Simulation summary

Within scalar-relativistic MP2, an isolated pair of neutral N and Cs atoms (lowest electronic state found, relative to the separate atoms) (remark: not checked against measurements) is found to have an interaction energy (0.2 Å apart) of 7107.3 eV, an interaction energy (0.25 Å apart) of 4386.4 eV, an interaction energy (0.3 Å apart) of 2893.7 eV, an interaction energy (0.35 Å apart) of 2017.7 eV, an interaction energy (0.4 Å apart) of 1456.2 eV and an interaction energy (0.45 Å apart) of 1066.5 eV. a two-atom system of uncharged C and Xe in free space (lowest-lying state found, measured from the free-atom dissociation limit) was studied in scalar-relativistic LDA (remark: not checked against measurements), where its interaction energy (1 Å apart) equals 68.98 eV, its interaction energy (1.1 Å apart) equals 44.42 eV, its interaction energy (1.2 Å apart) equals 28.12 eV, its interaction energy (1.3 Å apart) equals 17.52 eV, its interaction energy (1.4 Å apart) equals 10.72 eV and its interaction energy (1.5 Å apart) equals 6.375 eV. an isolated pair of neutral K and Xe atoms (lowest electronic state found, relative to the separate atoms) was studied in scalar-relativistic Hartree-Fock (remark: not checked against measurements), where its interaction energy (0.6 Å apart) equals 1045.8 eV, its interaction energy (0.7 Å apart) equals 636.8 eV, its interaction energy (0.8 Å apart) equals 416.7 eV, its interaction energy (0.9 Å apart) equals 286.0 eV, its interaction energy (1 Å apart) equals 202.2 eV and its interaction energy (1.1 Å apart) equals 143.6 eV. Within scalar-relativistic CCSD(T), a two-atom system of uncharged Ge and Kr in free space (lowest-lying state found, measured from the free-atom dissociation limit) (remark: not checked against measurements) is found to have an interaction energy (0.8 Å apart) of 343.0 eV, an interaction energy (0.9 Å apart) of 213.4 eV, an interaction energy (1 Å apart) of 139.2 eV, an interaction energy (1.1 Å apart) of 93.42 eV, an interaction energy (1.2 Å apart) of 63.50 eV and an interaction energy (1.3 Å apart) of 43.35 eV. a two-atom system of uncharged Li and Rh in free space (lowest-lying state found, measured from the free-atom dissociation limit) was studied in scalar-relativistic Hartree-Fock (remark: not checked against measurements), where its interaction energy (0.35 Å apart) equals 811.8 eV, its interaction energy (0.4 Å apart) equals 569.5 eV, its interaction energy (0.45 Å apart) equals 407.8 eV, its interaction energy (0.5 Å apart) equals 298.3 eV, its interaction energy (0.6 Å apart) equals 169.3 eV and its interaction energy (0.7 Å apart) equals 101.7 eV. a two-atom system of uncharged Na and I in free space (lowest-lying state found, measured from the free-atom dissociation limit) was studied in scalar-relativistic MP2 (remark: not checked against measurements), where its interaction energy (1.2 Å apart) equals 43.32 eV, its interaction energy (1.3 Å apart) equals 29.61 eV, its interaction energy (1.4 Å apart) equals 20.46 eV, its interaction energy (1.5 Å apart) equals 14.01 eV, its interaction energy (1.6 Å apart) equals 9.260 eV and its interaction energy (1.8 Å apart) equals 3.008 eV. Within scalar-relativistic CCSD(T), a two-atom system of uncharged Na and Sb in free space (lowest-lying state found, measured from the free-atom dissociation limit) (remark: not checked against measurements) is found to have an interaction energy (0.2 Å apart) of 10076.6 eV, an interaction energy (0.25 Å apart) of 6204.8 eV, an interaction energy (0.3 Å apart) of 4110.0 eV, an interaction energy (0.35 Å apart) of 2867.8 eV, an interaction energy (0.4 Å apart) of 2044.2 eV and an interaction energy (0.45 Å apart) of 1473.6 eV. Within scalar-relativistic Hartree-Fock, a two-atom system of uncharged B and Ta in free space (lowest-lying state found, measured from the free-atom dissociation limit) (remark: not checked against measurements; lacks spin-orbit coupling, which matters here) is found to have an interaction energy (1.3 Å apart) of 9.818 eV, an interaction energy (1.4 Å apart) of 5.802 eV, an interaction energy (1.5 Å apart) of 3.181 eV, an interaction energy (1.6 Å apart) of 1.548 eV and an interaction energy (1.8 Å apart) of -0.768 eV. a two-atom system of uncharged Sc and I in free space (lowest-lying state found, measured from the free-atom dissociation limit) was studied in scalar-relativistic LDA (remark: not checked against measurements), where its interaction energy (2 Å apart) equals -0.713 eV, its interaction energy (2.2 Å apart) equals -3.111 eV and its interaction energy (2.4 Å apart) equals -3.982 eV. Within scalar-relativistic MP2, a two-atom system of uncharged Ir and Bi in free space (lowest-lying state found, measured from the free-atom dissociation limit) (remark: not checked against measurements; lacks spin-orbit coupling, which matters here) is found to have an interaction energy (1.2 Å apart) of 160.9 eV, an interaction energy (1.3 Å apart) of 104.3 eV, an interaction energy (1.4 Å apart) of 66.93 eV, an interaction energy (1.5 Å apart) of 41.35 eV and an interaction energy (1.6 Å apart) of 24.44 eV. Within scalar-relativistic CCSD(T), a two-atom system of uncharged Ge and Tl in free space (lowest-lying state found, measured from the free-atom dissociation limit) (remark: not checked against measurements) is found to have an interaction energy (0.8 Å apart) of 566.1 eV, an interaction energy (0.9 Å apart) of 350.4 eV and an interaction energy (1 Å apart) of 218.7 eV. a two-atom system of uncharged Al and Nb in free space (lowest-lying state found, measured from the free-atom dissociation limit) was studied in scalar-relativistic CCSD(T) (remark: not checked against measurements), where its interaction energy (0.25 Å apart) equals 6096.2 eV, its interaction energy (0.3 Å apart) equals 3970.8 eV, its interaction energy (0.35 Å apart) equals 2731.0 eV, its interaction energy (0.4 Å apart) equals 1965.0 eV, its interaction energy (0.45 Å apart) equals 1447.0 eV and its interaction energy (0.5 Å apart) equals 1061.7 eV. a two-atom system of uncharged Ni and Pb in free space (lowest-lying state found, measured from the free-atom dissociation limit) was studied in scalar-relativistic r²SCAN (remark: not checked against measurements), where its interaction energy (0.8 Å apart) equals 491.8 eV and its interaction energy (0.9 Å apart) equals 303.6 eV. a two-atom system of uncharged Li and Cl in free space (lowest-lying state found, measured from the free-atom dissociation limit) was studied in scalar-relativistic r²SCAN (remark: not checked against measurements), where its interaction energy (0.6 Å apart) equals 97.34 eV, its interaction energy (0.7 Å apart) equals 61.57 eV, its interaction energy (0.8 Å apart) equals 41.85 eV, its interaction energy (0.9 Å apart) equals 29.30 eV, its interaction energy (1 Å apart) equals 19.66 eV and its interaction energy (1.1 Å apart) equals 12.09 eV. an isolated pair of neutral Ba and Os atoms (lowest electronic state found, relative to the separate atoms) was studied in scalar-relativistic MP2 (remark: not checked against measurements; less sure, as one determinant describes the pair poorly), where its interaction energy (1 Å apart) equals 329.1 eV. a two-atom system of uncharged V and Ag in free space (lowest-lying state found, measured from the free-atom dissociation limit) was studied in scalar-relativistic PBE0 (remark: not checked against measurements), where its interaction energy (1.2 Å apart) equals 51.96 eV, its interaction energy (1.3 Å apart) equals 33.95 eV, its interaction energy (1.4 Å apart) equals 22.07 eV, its interaction energy (1.5 Å apart) equals 14.26 eV, its interaction energy (1.6 Å apart) equals 9.156 eV and its interaction energy (1.8 Å apart) equals 3.413 eV. Within scalar-relativistic CCSD(T), a two-atom system of uncharged Si and Fe in free space (lowest-lying state found, measured from the free-atom dissociation limit) (remark: not checked against measurements) is found to have an interaction energy (0.2 Å apart) of 7000.9 eV, an interaction energy (0.25 Å apart) of 4478.9 eV, an interaction energy (0.3 Å apart) of 2936.5 eV, an interaction energy (0.35 Å apart) of 1981.1 eV, an interaction energy (0.4 Å apart) of 1385.3 eV and an interaction energy (0.45 Å apart) of 999.4 eV. a two-atom system of uncharged Na and Ga in free space (lowest-lying state found, measured from the free-atom dissociation limit) was studied in scalar-relativistic Hartree-Fock (remark: not checked against measurements), where its interaction energy (0.15 Å apart) equals 11355.9 eV, its interaction energy (0.2 Å apart) equals 6529.0 eV, its interaction energy (0.25 Å apart) equals 4175.1 eV, its interaction energy (0.3 Å apart) equals 2735.4 eV, its interaction energy (0.35 Å apart) equals 1850.2 eV and its interaction energy (0.4 Å apart) equals 1293.9 eV. Within scalar-relativistic r²SCAN, a two-atom system of uncharged Mn and Mo in free space (lowest-lying state found, measured from the free-atom dissociation limit) (remark: not checked against measurements) is found to have an interaction energy (1.2 Å apart) of 31.35 eV, an interaction energy (1.3 Å apart) of 16.93 eV, an interaction energy (1.4 Å apart) of 8.529 eV, an interaction energy (1.5 Å apart) of 3.954 eV, an interaction energy (1.6 Å apart) of 1.662 eV and an interaction energy (1.8 Å apart) of 0.212 eV. Within scalar-relativistic LDA, a two-atom system of uncharged Cr and Xe in free space (lowest-lying state found, measured from the free-atom dissociation limit) (remark: not checked against measurements) is found to have an interaction energy (2.2 Å apart) of 1.384 eV, an interaction energy (2.4 Å apart) of 0.467 eV, an interaction energy (2.6 Å apart) of 0.080 eV, an interaction energy (2.8 Å apart) of -0.072 eV, an interaction energy (3 Å apart) of -0.124 eV and an interaction energy (3.25 Å apart) of -0.132 eV. a two-atom system of uncharged B and Y in free space (lowest-lying state found, measured from the free-atom dissociation limit) was studied in scalar-relativistic MP2 (remark: not checked against measurements), where its interaction energy (0.125 Å apart) equals 9166.0 eV, its interaction energy (0.15 Å apart) equals 6614.9 eV, its interaction energy (0.2 Å apart) equals 3838.3 eV, its interaction energy (0.25 Å apart) equals 2486.9 eV, its interaction energy (0.3 Å apart) equals 1705.1 eV and its interaction energy (0.35 Å apart) equals 1184.7 eV. Within scalar-relativistic PBE0, a two-atom system of uncharged S and In in free space (lowest-lying state found, measured from the free-atom dissociation limit) (remark: not checked against measurements) is found to have an interaction energy (0.25 Å apart) of 8326.0 eV, an interaction energy (0.3 Å apart) of 5554.8 eV, an interaction energy (0.35 Å apart) of 3833.2 eV, an interaction energy (0.4 Å apart) of 2685.5 eV, an interaction energy (0.5 Å apart) of 1434.1 eV and an interaction energy (0.6 Å apart) of 841.8 eV. a two-atom system of uncharged Zr and Cs in free space (lowest-lying state found, measured from the free-atom dissociation limit) was studied in scalar-relativistic LDA (remark: not checked against measurements), where its interaction energy (2.4 Å apart) equals -0.051 eV, its interaction energy (2.6 Å apart) equals -0.668 eV, its interaction energy (2.8 Å apart) equals -0.958 eV and its interaction energy (3 Å apart) equals -1.133 eV. a two-atom system of uncharged Na and Sr in free space (lowest-lying state found, measured from the free-atom dissociation limit) was studied in scalar-relativistic CCSD(T) (remark: not checked against measurements), where its interaction energy (1.3 Å apart) equals 30.47 eV, its interaction energy (1.4 Å apart) equals 21.83 eV, its interaction energy (1.5 Å apart) equals 15.78 eV, its interaction energy (1.6 Å apart) equals 11.59 eV, its interaction energy (1.8 Å apart) equals 6.675 eV and its interaction energy (2 Å apart) equals 4.195 eV.